Computed values

[rev-vdW-DF2//r²SCAN+rVV10] amorphous TiO2 with 4.1 OH per nm², reaction O-[C5H13O2Si]* + Hf(NMe2)4 → O-Hf(NMe2)3* + [C5H13O2Si]NMe2 (Hf(NMe2)4 = tetrakis(dimethylamido)hafnium) at a full inhibitor layer of trimethoxy(propyl)silane (bound by Si(nPr)(OMe)3 + H* → SiC5H13O2* + CH4O; 2.0 per nm²), 1.46 nm² cell (remark: not checked against measurements; one patch of a glass that a learned potential made): reaction energy from the separated reactants to the adsorbed products = -0.82 eV
[r²SCAN+rVV10] amorphous SiO2 with 4.1 OH per nm², band of the bend of OH bonded to Si (mixed with the Si-O stretch of OH bonded to Si; motion of the slab's own bonds; the lower in wavenumber of 2 such; one mode per cell) at the reacting site before the step O-H* + Si2Cl6 → O-Si(SiCl3)Cl2* + HCl (SiCl3 = trichlorosilyl), 1.5 nm² cell (remark: one small patch, and a learned potential made the glass; less sure, as it couples to atoms that were held): fraction of the band's vibrational character from the assigned motion = 62 %
[PBE0-D3(BJ)//ωB97X-D3(BJ)] gas-phase DEA reaction SiHFCl + e⁻ → SiFCl + H⁻ (remark: not checked against measurements): thermochemical reaction threshold ΔE(0 K) = 1.37 eV
[HSE06 on r²SCAN geometries] a-InGaZnO4 (cooling rate 270 K/ps), O atom (bonded to 1 In, 2 Ga and 1 Zn; 3.88 Å from the defect) at an O vacancy (charge 0; the missing O was bonded to 2 In and 1 Ga; nearest metals In at 1.7 Å, In at 1.8 Å, Ga at 2.4 Å, Ga at 3.5 Å and In at 3.7 Å) (remark: such values missed their lab check; a learned potential made the glass; includes a lasting rearrangement of the glass): ¹⁷O NMR quadrupolar coupling parameter C_Q = -2.96 MHz
[LAK on r²SCAN geometries] amorphous In-Ga-Zn-O (In:Ga:Zn = 10:1:1), O atom (bonded to 4 In at 2.12 to 2.30 Å) (the lower in coupling of 2 such), defect-free quenched configuration #4 (remark: such values missed their lab check; a learned potential made the glass): ¹⁷O NMR quadrupolar coupling parameter C_Q = 1.24 MHz
[DFT-r2SCAN] H at the fcc Rh Σ7 (321)[-111] symmetric tilt GB, X_Rh substitutional at the GB, distance to GB plane 0.2 Å, one X atom per 0.81 nm² (remark: this method missed its lab check; the solute relaxes over 1 Å off that site): E_seg relative to an interstitial site in bulk Rh (negative if bound) = 0.61 eV
[ωB97M-V/C-PCM//B3LYP-D4] the aqueous oxidation of the Si-H bond of Si(OH)3-H by peracetic acid, 3 further explicit waters, etchant at 1 mol/L, multistep oxidation (remark: this method missed its lab check; in ωB97M-V/SMD it lies below a neighboring minimum, so is no barrier from that side): G(TS1) − G(separated reactants) for Si–O bond formation with H transfer at 25 °C = 70.4 kJ mol⁻¹
[TASK] O vacancy in the vicinity of the a-In3GaZn2O8/a-HfO2 interface, site with 1 Ga, 1 In and 1 Zn neighbors in amorphous In3GaZn2O8, 5.5 Å away from interface 2 (remark: one site in one model; shallow levels aren't counted; a nearby site is lower; a lower state of another sort isn't counted; a lower structure may be missing): energetically favored charge state with the Fermi level at the top of the valence band of amorphous In3GaZn2O8 = 2 e, stable charge state at the CBM of amorphous In3GaZn2O8 = 0.00 e
[ωB97M-V//ωB97X-D3(BJ)] gas-phase dissociation GeHEt3⁺ → GeHEt2⁺ + C2H5 (remark: not checked against measurements): dissociation energy at 0 K = 1.13 eV
[PBEsol ΔSCF on r²SCAN+rVV10 geometries] clean Ge(100)-p(2×2) with buckled dimers, F atom (in F2N; bonded to N; one of 2 alike) of reacted NF3 (split into F2N (on Ge) and F (on Ge)), adsorbate coverage of 0.78 per nm² (remark: not checked against measurements; other products may be lower; less sure, as electrons probably drifted into a level that the hole pulls down): F 1s CLS vs. N-bonded F in gas-phase NF3 = -4.46 eV
[transition-state theory on optB88-vdW//r²SCAN+rVV10] amorphous Si3N4 with 4.3 NH2 and 4.3 NH per nm², reaction [C5H7O2]* + Hf(NO3)4 → NO3* + [C5H7O2]Hf(NO3)3 at a full inhibitor layer of acetylacetone (enol) (bound by Hacac + NH2* → C5H7O2* + NH3; 3.4 per nm²), less one molecule per cell,, 1.16 nm² cell, gas at 10 Pa (remark: not checked against measurements; from a constrained structure, not a true saddle; its edge-sharing tetrahedra may be unusually reactive; one patch of a glass that a learned potential made; the separated products may be too high; the slab has a lower form; with estimated vibrations): log10 of the net rate per site in s⁻¹ at 150 °C, for this reaction in the absence of competing ones = -20.2, log10 of the net rate per site in s⁻¹ at 250 °C, for this reaction in the absence of competing ones = -14.0, log10 of the net rate per site in s⁻¹ at 350 °C, for this reaction in the absence of competing ones = -11.9
[a mean-field microkinetic model on RPBE//rev-vdW-DF2 (worse than guessing on published processes)] thermal ALD of IrAl on Al/Ir-terminated IrAl(110) from IrF6, then Al(CH3)3, then H2, doses: 10 Pa for 2 s then 100 Pa for 10 s then 100 Pa for 10 s, with 5 s purges (remark: this model missed its lab check; some by-products' volatility is assumed; saturation is unsure, as dense layers rebuild the surface; self-limited growth, off the film's composition): net GPC (Al, 300 °C) = 0.00 atoms/nm², net GPC (Ir, 300 °C) = 0.94 atoms/nm²
[r²SCAN+rVV10] bare W(110), bis(tert-butylimido)bis(dimethylamido)molybdenum adsorbed on a full inhibitor layer of butanethiol (bound by BuSH → C4H9* + S* + ½ H2; 2.7 per nm²), less one molecule per cell,, 1.48 nm² cell (remark: not checked against measurements): ΔE_ads for the molecularly adsorbed state (negative = stable) = -1.08 eV
[r²SCAN+rVV10//rev-vdW-DF2] Ru4Si3 in Pnma, orthorhombic: formation enthalpy = -0.56 eV per atom
[HSE06-D3(BJ)//r²SCAN+rVV10] H-passivated Si(001)-(2×1) with one As atom immediately below the reaction site, reaction H* + H* → H2(g) (recombinative desorption) at neighbouring atoms of two dimers in one row (Si-H and Si-H), surface supercell of 2.36 nm² (remark: not checked against measurements; its electronic state is in doubt): reaction energy to the separated products = 1.24 eV, surface reaction energy excluding product desorption = 1.17 eV
[harmonic transition-state theory on r²SCAN+rVV10//rev-vdW-DF2] *CH3CH(CH3)NC(CH2)NCH(CH3)CH3 → *CH3CH(CH3)NCCH2 + *CH3CH(CH3)N on the Si-terminated (111) facet of CoSi2 (remark: the same calculation in rev-vdW-DF2 missed its lab check on barriers): 200 °C forward rate constant, log10(k/s⁻¹) = 4.9, 300 °C forward rate constant, log10(k/s⁻¹) = 6.5, 400 °C forward rate constant, log10(k/s⁻¹) = 7.6, log10 of the site-normalized backward rate constant in s⁻¹ at unit coverages, 300 °C = 3.1